DFT results

anatase TiO2 with 1 Y for Ti and 1 V for Ti in 16 formula units, lowest arrangement found, stress-free, space group P1, the ideal anatase cell's axes a ≤ b
functional: PBEsol on r2SCAN+rVV10 geometries
remark: not checked against measurements
site-averaged aa component of the Y Born effective charge tensor: 3.85 e
average Y Born charge Z* parallel to b: 4.44 e
mean Born effective charge Z*_cc of Y: 4.30 e
site-averaged aa component of the O Born effective charge tensor: -3.03 e
average O Born charge Z* parallel to b: -3.11 e
mean Born effective charge Z*_cc of O: -2.76 e